Simulation summary

| crystal | system | method | remark | result |
|---|---|---|---|---|
| gaseous AlCl2(NCO) | name: dichloro(isocyanato)aluminium | PBE0-D3(BJ)//ωB97X-D3(BJ) | not checked against measurements | vertical ionization potential 11.02 eV; adiabatic ionization energy 10.85 eV; electron affinity E(optimized neutral) − E(optimized anion) 1.49 eV; anion vertical detachment energy 2.77 eV |
| (101)-oriented α-cristobalite SiO2 with a single-silanol surface concentration of 4.9 × 10¹⁴ cm⁻² | C atom (bonded to H, 2 C and Sc; C-C 1.42 to 1.43 Å, C-Sc 2.43 Å) of intact adsorbed ScCp3, adsorbate coverage of 0.61 per nm² | PBEsol ΔSCF on r2SCAN+rVV10 geometries | its lab check passed, but had no case like this; partly dissociated, with a bond stretched by over 18% | binding energy Eb of the carbon 1s level with respect to the vacuum level of the surface without adsorbates (calibrated to one measured line) 288.56 eV |
| the reaction COH* → OH* + C* on Al-terminated RuAl(100) | - | r2SCAN+rVV10//rev-vdW-DF2 | the same calculation in rev-vdW-DF2 missed its lab check | ETS − EIS, with the adsorbed reactant as initial state 0.05 eV |
| electron-capture-induced dissociation of vapor-phase Mo(NH3) into NH3 and Mo⁻ | - | PBE0-D3(BJ)//ωB97X-D3(BJ) | not checked against measurements; a ground state's spin is unsure | minimum energy thermochemically required for the reaction at 0 K -0.11 eV |
| InGaZnO4 (amorphous, low density, 4.75 g/cm³) | O atom (neighbours Zn at 1.92 Å (which has 4 O), Zn at 1.94 Å (4 O), In at 2.04 Å (5 O)), quenched sample no. 1, free of defects, convolved with a 1 eV broadening function, energies calibrated on the observed peak of ZnO | LAK with a full core hole on r2SCAN geometries | such values missed their lab check; a learned potential made the glass | E_onset (O K-edge, σ = 0.25 Mb) 531.16 eV; center of mass of the O K-edge XAS spectrum between 528 and 548 eV 538.51 eV; O K-edge XAS peak position (1st of 3 peaks) 533.7 eV; absorption peak position E_peak at the O K edge (peak 2 of 3) 537.0 eV; position of the 3rd of 3 oxygen K-edge X-ray absorption peaks 544.9 eV |
| gaseous IrCp(CO)(PMe3) | name: carbonyl(cyclopentadienyl)(trimethylphosphine)iridium | binary-encounter-Bethe (BEB) theory on Hartree-Fock orbitals with an ωB97M-V threshold | not checked against measurements; Hartree-Fock's electronic state may differ from DFT's | peak total electron-impact ionisation cross-section 31.6 Å²; incident electron energy at maximum ionization cross section 74 eV |
| solution-phase equilibrium [NbOF2(OH)2(H2O)]⁻ ⇄ [NbOF2(OH)3]²⁻ + H⁺ (solvent: water) | - | LC-ωPBE-D3(BJ)/SMD//B3LYP-D4 with no outer waters and a literature proton hydration energy | the same calculation in ωB97M-V/SMD missed its lab check; the method's mean absolute error on like measurements is 4.1 log units | ionisation constant pKa at 25 °C 13.8 |
| dimerized Si(100) slab (2×1 reconstruction, one terminal H per dimer atom) | band of the antisymmetric Mo-Cl stretch of Cl bonded to Mo (the lower in wavenumber of 2 such; one mode per cell) at the reacting site after the step Si-H* + MoCl5 → Si-MoCl4* + HCl, 1.2 nm² surface cell | rev-vdW-DF2 | not checked against measurements; the product may have lower forms | IR intensity per cell with the field normal to the surface 0.2 km/mol |